First-principles data

The (100) face of TaVMo in P4/nmm (thickness t = 7.8 Å) was studied in r2SCAN+SOC, where its workfunction equals 3.89 eV. Within r2SCAN, the (100) face of RbAgInCl6 in C2 (thickness t = 3.5 Å) is found to have a workfunction of 6.39 eV. Within SCAN+rVV10, the (100) surface of Hf2Zn2Ga in Cmmm (10.5 Å film) is found to have a workfunction of 4.57 eV. The (110) face of Ca2YAg in P4mm (thickness t = 10.3 Å) was studied in optB88-vdW, where its workfunction equals 2.96 eV. The (010) face of La3In2Ga2 in C2/m (thickness t = 6.2 Å) was studied in r2SCAN, where its workfunction equals 3.23 eV. A thin film exposing the (101) face of Sc3Ru2Pt (thickness ≈ 12 Å, indexed as {310} in the underlying cubic cell) was studied in HSE06, where its workfunction equals 3.29 eV. Within rMS-RPBEl, the (100) surface of Rh3In in Pmmn (6.8 Å film) is found to have a workfunction of 4.49 eV. Within r2SCAN, the (001) face of MoNi2 in Cmcm (thickness t = 8.3 Å) is found to have a workfunction of 4.99 eV. Within r2SCAN+SOC, the (010) surface of HfZr2Rh3 in Immm (8.7 Å film) is found to have a workfunction of 4.14 eV. The (100) surface of WRu4Al3 in I4/mmm (6.4 Å film) was studied in PBEsol, where its workfunction equals 4.94 eV. Within BEEF-vdW, the (100) surface of Zr6B2CS3 in C2/m (22.5 Å film) is found to have a workfunction of 3.84 eV. The (11-20) face of Ta2CN in P3m1 (thickness t = 8.1 Å) was studied in r2SCAN, where its workfunction equals 4.17 eV. Within PBEsol, the (10-10) face of D019 Ni3In (thickness t = 13.7 Å) is found to have a workfunction of 4.50 eV. A thin film exposing the (110) face of AuCu2Zn (t_film ≈ 9 Å, surface ∥ parent {101}_tet, Cd replacing the outermost Au) was studied in HSE06 (remark: doubtful), where its workfunction equals 4.46 eV. Within mBEEF, the (010) face of Ag2SiTe3 in Imm2 (thickness t = 6.5 Å) is found to have a workfunction of 4.87 eV. Within r2SCAN, the (10-11) face of Ir4Co in R-3m (thickness t = 9.3 Å) (remark: doubtful) is found to have a workfunction of 5.15 eV. Within PBEsol, the (10-10) face of Zr3Ni4Si2 in P-62m (thickness t = 21.8 Å) is found to have a workfunction of 3.85 eV. Within HISS, the (001) face of Sr8Ca in I4/mmm (thickness t = 5.9 Å) is found to have a workfunction of 2.44 eV. Within BLYP, the (110) face of Hf4Pd in I4/mmm (thickness t = 9.0 Å) is found to have a workfunction of 2.94 eV. Within r2SCAN, the (101) surface of RuNi2Al3 in P4/mmm (5.6 Å film) is found to have a workfunction of 4.45 eV. The (11-20) surface of Cu7Al in R-3m (5.2 Å film) was studied in r2SCAN, where its workfunction equals 4.29 eV. The (010) surface of CaPdNiAl5 in Imm2 (10.9 Å film) was studied in HSE06, where its workfunction equals 4.06 eV. The (110) face of AgZn2Ga in P4/mmm (thickness t = 9.6 Å) was studied in r2SCAN (remark: doubtful), where its workfunction equals 4.26 eV. The point defect P_Se in a sheet of Nb2WS4Se2 (on 1 of 8 sublattice sites) was studied in PBEsol (remark: doubtful), where its workfunction equals 5.91 eV. A thin film exposing the (100) face of MoAl (roughly 8 Å in thickness, outermost Al sites occupied by Pt) was studied in HSE06, where its workfunction equals 4.11 eV. Within BLYP, the (100) face of La2Ir2Ni in Immm (thickness t = 6.4 Å) is found to have a workfunction of 1.96 eV. A thin film exposing the (001) face of SrIrIn2 (roughly 8 Å in thickness, outermost In sites occupied by Cd) was studied in r2SCAN, where its workfunction equals 3.65 eV. The (100) face of Ti2BN in Cmcm (thickness t = 4.7 Å) was studied in r2SCAN, where its workfunction equals 3.71 eV. The (100) face of TaMoO4 in Cmmm (thickness t = 3.5 Å) was studied in BEEF-vdW, where its workfunction equals 6.34 eV. The (11-20) surface of Ir2CoAl in P3m1 (6.8 Å film) was studied in PBEsol, where its workfunction equals 4.57 eV. The (110) face of BaSr3Pd in Cmc2_1 (thickness t = 22.2 Å) was studied in vdW-DF3-opt2, where its workfunction equals 2.55 eV. Within N12, the (110) face of Ti5Pd3 in P4/mmm (thickness t = 4.1 Å) is found to have a workfunction of 3.47 eV.